First-principles data

crystal  symmetry  experiment  method  result
Sc2Na3SbTe6  C2/m, no. 12  -  r2SCAN+rVV10  field gradient Vzz (Sc) 0.05 ×10²¹ V/m²; field gradient's asymmetry (Sc) 0.57; quadrupole coupling size (Sc) 0.266 MHz; highest NQR line (Sc) 0.055 MHz; field gradient Vzz (Sb) -3.05 ×10²¹ V/m²; field gradient's asymmetry (Sb) 0.02
ZnMg3Y  P21/m, no. 11  -  r2SCAN meta-GGA  mean Bader charge (Y) 1.28 e; mean Bader charge (Mg) 0.68 e; mean Bader charge (Zn) -3.31 e
ordered Zr0.25Ti0.75Ru  Pmmm, no. 47  -  r2SCAN meta-GGA  absorption of a small sphere in water (400 to 700 nm) 7.2 μm²/μm³; absorption of a small sphere in water (700 to 1350 nm) 3.3 μm²/μm³
Ga2Pd5MgCa2  P4/mbm, no. 127  -  r2SCAN meta-GGA  colour CIELAB (L*) 82; colour CIELAB (a*) -1; colour CIELAB (b*) 5; colour CIELAB (C*) 5
FrTl2Cl3  I4/mmm  -  r2SCAN+rVV10  field gradient Vzz (Fr) 12.2 ×10²¹ V/m²; field gradient's asymmetry (Fr) 0.00; field gradient Vzz (Tl) -8.44 ×10²¹ V/m²; field gradient's asymmetry (Tl) 0.00
CsCdGaBr4  P21/m  -  r2SCAN+rVV10  electron density of states mass 1.9 m_e; effective density of conduction states at 300 K 6.5e+19 per cm³; distance to the next conduction band 0.04 eV; hole mass 1.4 m_e; hole density of states mass 3.1 m_e; effective density of valence states at 300 K 1.4e+20 per cm³
Co4VGe2  R-3m, no. 166  -  r2SCAN meta-GGA  largest spin moment within a sphere 0.99 μB
SnRh2Nb2Ge  Pm, no. 6  -  r2SCAN meta-GGA  electrons per atom (filled shells, Nb 4d) 4.1; band centre from the valence band top (filled shells, Nb 4d) -2.03 eV; electrons per atom (filled shells, Rh 4d) 8.2; band centre from the valence band top (filled shells, Rh 4d) -3.01 eV; electrons per atom (filled shells, Sn 5s) 1.3; band centre from the valence band top (filled shells, Sn 5s) -7.71 eV
Zn2Zr4S  C2/m, no. 12  -  r2SCAN meta-GGA  absorption of a small sphere in water (400 to 700 nm) 18 μm²/μm³; absorption of a small sphere in water (700 to 1350 nm) 5.8 μm²/μm³
AgCu4Sc  F-43m, no. 216  -  r2SCAN meta-GGA  shear modulus 51.5 GPa; Young's modulus 137 GPa; Poisson ratio 0.33; density 8.13 g/cm³; hydrostatic bulk modulus 132 GPa; universal anisotropy index 0.02
Cr5Sr9O18  Cmc21, no. 36  -  HSE06 hybrid DFT  computed least direct gap 2.12 eV
Ni2CoFe3  Cmmm, no. 65  -  r2SCAN meta-GGA  plasma frequency 6.33 eV; rms Fermi velocity 5.02 ×10⁵ m/s; resistivity times mean free path 9.17 ×10⁻¹⁶ Ω m²; lowest plasma frequency 6.24 eV; highest plasma frequency 6.48 eV; resistivity times mean free path along best axis 8.34 ×10⁻¹⁶ Ω m²
BaSr4Te5  I4/mmm  -  HSE06 hybrid DFT  computed least direct gap 2.36 eV; computed band gap with spin-orbit coupling 2.03 eV; computed least direct gap with spin-orbit coupling 2.06 eV
TaNbPd6  Pmm2  -  r2SCAN meta-GGA  mean Bader basin volume (Ta) 13.0 Å³; mean Bader basin volume (Nb) 12.8 Å³; mean Bader basin volume (Pd) 16.0 Å³
IrPtLi4O6  C2, no. 5  -  r2SCAN meta-GGA  volume 9 Å³/atom
In3PtSr3Ge2  P-62m, no. 189  -  r2SCAN meta-GGA  mean Bader charge (Sr) 1.34 e; mean Bader charge (Pt) -1.52 e; mean Bader charge (In) 0.08 e; mean Bader charge (Ge) -1.36 e
CoWP  P21/m, no. 11  -  r2SCAN meta-GGA  permittivity at 633 nm (ε1) 8.6; permittivity at 633 nm (ε2) 25
Cd3Na2O4  C2/m, no. 12  -  r2SCAN meta-GGA  mean Bader basin volume (Na) 9.1 Å³; mean Bader basin volume (Cd) 17.1 Å³; mean Bader basin volume (O) 15.2 Å³
GaPd2Y2  Immm, no. 71  -  r2SCAN meta-GGA  mean Bader basin volume (Y) 16.3 Å³; mean Bader basin volume (Pd) 24.4 Å³; mean Bader basin volume (Ga) 22.1 Å³
NpAgRbTe3  Cmcm, no. 63  -  r2SCAN+rVV10  mean Bader charge (Rb) 0.80 e; mean Bader charge (Ag) 0.01 e; mean Bader charge (Np) 1.71 e; mean Bader charge (Te) -0.84 e
ScMgCuAg  F-43m  -  r2SCAN meta-GGA  bulk modulus 84 GPa
iridium diphosphide (IrP2)  P21/c, no. 14  optical gap 1.1 eV (300 K, direct)  HSE06 hybrid DFT  computed band gap 1.2 eV
In4NiLa  Cmcm, no. 63  -  r2SCAN meta-GGA  bulk modulus 72 GPa
fcc lanthanum  -  -  r2SCAN meta-GGA  mean Bader charge (La) 0.00 e
IrLaGe3  I4mm, no. 107  -  r2SCAN meta-GGA  mean Bader basin volume (La) 21.6 Å³; mean Bader basin volume (Ir) 23.3 Å³; mean Bader basin volume (Ge) 18.4 Å³
CsNiC2N2Cl  I4/mmm, no. 139  -  r2SCAN meta-GGA  field gradient Vzz (Cs) 6.13 ×10²¹ V/m²; field gradient's asymmetry (Cs) 0.00; quadrupole coupling size (Cs) 0.508 MHz; highest NQR line (Cs) 0.109 MHz; field gradient Vzz (C) -5.48 ×10²¹ V/m²; field gradient's asymmetry (C) 0.09
Sr2BaSiO  P4/mmm, no. 123  -  r2SCAN+rVV10  interband ε2 (3 eV) 10; interband ε2 (5 eV) 4.5
Cu4RhY  F-43m, no. 216  -  r2SCAN meta-GGA  colour CIELAB (L*) 82; colour CIELAB (a*) -8; colour CIELAB (b*) 4; colour CIELAB (C*) 9
InZn3Zr12  P4/mmm, no. 123  -  r2SCAN meta-GGA  states at the Fermi level 0.81 per eV per atom
cesium hafnium chloride (Cs2HfCl6)  Fm-3m, no. 225  -  r2SCAN+rVV10 shifted to the HSE06 gap  onset of direct absorption at 10 per μm 5.77 eV; direct absorption at 589 nm 0.00 per μm; efficiency of an ideal solar cell 0.5 μm thick by direct absorption 0.0 %
SnAuNb4C2  P-6m2, no. 187  -  r2SCAN meta-GGA  wavelength (dip in reflectance) 530 nm; reflectance (dip in reflectance) 47 %
Al4Cu3Pd  P4/mmm, no. 123  -  r2SCAN meta-GGA  states at the Fermi level 0.18 per eV per atom